Task: estimate the RPBE ΔSCF on r²SCAN+rVV10 geometries result for a surface Ir atom (bonded to O and 9 Ir, and to C of the adsorbate; 1.0 Å below the adsorbate-free surface's top heavy atom) beside reacted CoCp(CO)2 (split into C6H5CoO (on Ir) and CO (on Ir)) on p(2×2)-O/Ir(111) (0.25 ML, fcc hollow) (0.98 nm⁻² coverage) (remark: its lab check passed, but had no case like this; other products may be lower).
Answer: Ir 4f7/2 binding energy (referenced to the Fermi level, calibrated to one measured line) 60.93 eV and Ir 4f7/2 BE shift from the substrate signal 0.13 eV